First-principles data

| Formula | System | Theory | Remark | Result |
|---|---|---|---|---|
| phosphorus substituting for nitrogen at the 180-degree domain wall on (10$\bar{1}$0) in wurtzite AlN | zigzag IDB* wall, defect charge q = 0, A$_{wall}$ = 185 Å² per defect, flat-wall switching path | r²SCAN+rVV10 | not checked against measurements | barrier to the wall stepping through the defect in the more favorable direction 5.928 eV; ΔE‡ of the domain-wall step through the defect, harder direction 6.002 eV; ΔE$_{barrier}$ for the DW to pass the defect, overall, easier direction 6.084 eV; highest overall energy barrier for domain-wall motion past the defect in the harder direction 6.124 eV; barrier to domain-wall motion in the defect-free reference, same wall area 6.034 eV |
| F in place of O at the 180° domain wall on (21-30) in wurtzite ZnO | an IDB* with a kink every 2½ cells, whose step moves those kinks, charge +1, one defect per 89 Å² of wall | PBEsol on r²SCAN+rVV10 geometries | not checked against measurements; uncorrected for its images' field, which can attract the wall | barrier to the wall stepping through the defect in the more favorable direction 0.319 eV; ΔE‡ of the domain-wall step through the defect, harder direction 0.321 eV; ΔE$_{barrier}$ for the DW to pass the defect, overall, easier direction 0.631 eV; highest overall energy barrier for domain-wall motion past the defect in the harder direction 0.675 eV |